Simulation summary

At the HSE06 on r2SCAN geometries level, an O atom (bonded to 3 In and 1 Ga; 3.62 Å from the defect) at an O vacancy holding one H (charge +1; as H on metal; the missing O was bonded to 1 In, 1 Ga and 2 Zn; nearest metals Ga at 2.0 Å, Zn at 2.2 Å, Zn at 2.4 Å, In at 3.0 Å and Ga at 3.1 Å) in amorphous InGaZnO4 (remark: such values missed their lab check; a learned potential made the glass) shows a quadrupole coupling C_Q of ¹⁷O of -2.56 MHz.